Calculated properties

CH<sub>3</sub> over Ir(111) partly covered by a (2×2) O adlayer of one-quarter monolayer in fcc threefold hollows, associative (non-dissociative) adsorption at 0.98 nm⁻² / vdW-DF2 / min. d(C–Ir), adsorbate C to surface Ir: 2.17 angstrom